## Na3ScBr6 [P-31c]
r²SCAN+rVV10 shifted to the HSE06 gap results
long-wavelength index of refraction: 1.77
ion-clamped dielectric constant: 3.12
n at 589 nm: 1.81
Δn(λ → ∞): 0.013
birefringence Δn at 589 nm: 0.015
Abbe value: 26

## Bi₄Hf₃Pt₄ [No. 121]
r²SCAN shifted to the HSE06 gap results
long-wavelength index of refraction: 4.46
ion-clamped dielectric constant: 19.9
n at 589 nm: 4.88
Δn(λ → ∞): 0.168
birefringence Δn at 589 nm: 0.388
photon energy at which the direct absorption coefficient reaches 1 μm⁻¹: 0.79 eV

## Cl₆CoTlV [No. 5]
r²SCAN+U+rVV10 shifted to the HSE06 gap results
long-wavelength index of refraction: 1.89
ion-clamped dielectric constant: 3.56
n at 589 nm: 1.95
Δn(λ → ∞): 0.042
birefringence Δn at 589 nm: 0.061
Abbe value: 17

## FeMoO4 [P2/c]
r²SCAN+U shifted to the HSE06 gap results
long-wavelength index of refraction: 2.56
ion-clamped dielectric constant: 6.53
n at 589 nm: 2.75
Δn(λ → ∞): 0.258
birefringence Δn at 589 nm: 0.592
photon energy at which the direct absorption coefficient reaches 1 μm⁻¹: 1.73 eV